DFT (r2SCAN) run on BaIr4Si4 (space group No. 87) finished: average QTAIM charge of Ba = 1.35 e, average QTAIM charge of Ir = -1.94 e, average QTAIM charge of Si = 1.60 e
r2SCAN shifted to the HSE06 gap run on NaPd2S3 (space group P-3m1) finished: calculated onset energy in excess of the band gap Eg = 0.16 eV, E_onset (direct absorption, α = 10/μm) = 1.64 eV, α_dir(589 nm) = 22 per μm, ideal solar conversion efficiency of a 0.5 micron thick PV cell without phonon-assisted absorption = 27.2 %
DFT (r2SCAN) run on Mo2Rh5Ir (space group No. 38) finished: cell volume per atom = 14.1 Å³ per atom
DFT (r2SCAN) run on Zr2Ag3Au2 (space group Cmmm) finished: interband part of Im ε(ω) at a photon energy of 3 eV = 8.8, interband part of Im ε(ω) at a photon energy of 5 eV = 8.0
DFT (r2SCAN) run on HoP (space group No. 225) finished: interband part of Im ε(ω) at a photon energy of 3 eV = 8.7, interband part of Im ε(ω) at a photon energy of 5 eV = 8.8
DFT (r2SCAN) run on ScRhCuAu (space group No. 47) finished: Fermi-level density of states g(EF) in the presence of SOC = 0.13 per eV per atom
r2SCAN+rVV10 run on antiperovskite La3InO (space group Pm-3m) finished: reflectance (λ = 450 nm) = 61 %, reflectance (λ = 550 nm) = 56 %, reflectance (λ = 633 nm) = 63 %, reflectance (λ = 650 nm) = 64 %
DFT (r2SCAN) run on La4PdGa (space group No. 15) finished: unscreened plasma frequency = 2.25 eV, rms Fermi velocity ⟨v_F²⟩^(1/2) = 2.56 ×10⁵ m/s, interconnect figure of merit ρλ = 26.9 ×10⁻¹⁶ Ω m², ωp,min = 2.15 eV, maximum Drude plasma frequency = 2.42 eV, ρλ along the most favorable axis = 22.8 ×10⁻¹⁶ Ω m²